Calculated properties

crystal & system & method & remark & result \\
\hline
α-cristobalite SiO$_{2}$(101) slab bearing 4.9 single silanols (≡Si-OH) per square nanometer of surface & band of the symmetric C-H stretch of CH2 bonded to two C (one mode per cell) at the reacting site after the step O-H* + Si(nPr)(OMe)3 → O-Si(nPr)(OMe)2* + MeOH, A$_{cell}$ = 1.6 nm² & r2SCAN+rVV10 & such values missed their lab check in r2SCAN+rVV10; the product may have lower forms & harmonic wavenumber 3020 cm-1; anharmonic wavenumber (Morse estimate) 2892 cm-1; harmonic wavenumber with D in place of H 2198 cm-1 \\
Si(100)-(2×1), with one H on each dimer atom & band of the bend of SiH bonded to three Si (2 modes per cell) at the reacting site before the step Si-H* + SiMe3(NMe2) → Si-SiMe3* + HNMe2, 1.2 nm² cell & rev-vdW-DF2 & - & harmonic wavenumber (intensity-weighted mean) 592 cm-1 \\